Zinc at the tin position (Zn_Sn) in rutile SnO₂ (charge state +1, total spin 3/2, point group approx. Cs) was studied in HSE06 (remark: a lower, rearranged state exists), where its sum of O atomic spin populations equals 3.05 electrons, its sum of Sn atomic spin populations equals -0.04 electrons and its sum of Zn atomic spin populations equals 0.00 electrons. Within DD-PBE0 on HSE06 geometries, Y on Zr's site next to Y on Zr's site in monoclinic ZrO2 (P21/c) (charge -1, spin 1/2, about C1 symmetry) (remark: this charge is never the stable one) is found to have a sum of O atomic spin populations of 1.03 electrons, a sum of Y atomic spin populations of -0.01 electrons and a sum of Zr atomic spin populations of -0.02 electrons. The sulfur-tin pair (S_O–Sn_Si) in low quartz (SiO₂) (+1 charge state, S = 1/2, symmetry close to C1) was studied in HSE06, where its sum of O atomic spin populations equals 0.16 electrons, its sum of S atomic spin populations equals 0.85 electrons, its sum of Si atomic spin populations equals 0.00 electrons and its sum of Sn atomic spin populations equals -0.01 electrons. Silicon at the yttrium position (Si_Y) in C-type Y₂O₃ (defect charge +2, S = 1/2, Y position (6 × O, d_avg = 2.28 Å), ~C1 point symmetry) was studied in PBEsol on HSE06 geometries, where its sum of O atomic spin populations equals 1.03 electrons, its sum of Si atomic spin populations equals 0.00 electrons and its sum of Y atomic spin populations equals -0.02 electrons.